DFT results

Task: estimate the transition-state theory on rev-vdW-DF2//r2SCAN+rVV10 (no better than guessing on published processes) result for the initial uptake of MoOF4 after the inhibitor (dimethylamino)trimethylsilane (100 Pa; a full layer wherever it stays) on pristine TiN(100) against an amorphous SiO$_2$ surface carrying 4.1 OH groups per nm² (precursor at 10 Pa) (remark: this method missed its lab check on sticking probabilities; first steps on ideal surfaces, not a film's selectivity; one patch of a glass that a learned potential made; the slab has a lower form; this approach missed its lab check on selectivity).
Answer: log10 of the uptake rate on TiN(100) over that on SiO$_2$ at 250 °C 13.9